Computed values

Within r²SCAN, the (11-20) surface plane of Na2TaVSe4 (P-6m2) (6.9 Å film) is found to have an avg. NN distance r_NN of 2.566 Å, a separation of the film's two opposite outermost atomic planes of 5.893 Å and a closest atom–atom distance of 2.288 Å.
The (010) surface plane of lithium azide (LiN3) (C2/m) (11.5 Å film) was studied in optB86b-vdW, where its CBM depth below vacuum equals 2.1 eV.
Within HISS, Ir5CuAl4 (P4/mmm) is found to have a calculated band gap E_g of 0.0 eV.
A neutral Pb vacancy (site 3 of 4) in Pb7STe6 (C2/m) (42-atom cell, from the pure elements) was studied in DFT-LDA, where its formation energy equals 1.9 eV.
Within WC, the neutral Cu interstitial in InGa2AlAs4 (C2/m) (32-atom cell, from the pure elements) (remark: doubtful: it includes the strain energy of another functional's geometry) is found to have a formation energy of 0.2 eV.
The (001) surface plane of ScPd (Cmcm) (8.9 Å film) was studied in GGA-PBEsol, where its work function equals 3.9 eV.
CdHg2Se2Te (Cmc21) was studied in Stillinger-Weber (force field), where its Hill-averaged shear modulus G_H equals 19.77 GPa, its Young's modulus (Voigt–Reuss–Hill average) equals 52.23 GPa, its polycrystalline Poisson's ratio ν (Hill average) equals 0.321, its polycrystalline longitudinal sound velocity equals 3.181 km/s, its v_t (polycrystal) equals 1.634 km/s and its Debye characteristic temperature from elastic data equals 175.6 K.
Within HSE, Rh at the Cu position in Cu2CdSiS4 (Pmn21) (1 in 8) (remark: doubtful: it includes the strain energy of another functional's geometry) is found to have a substitution energy of 1.2 eV.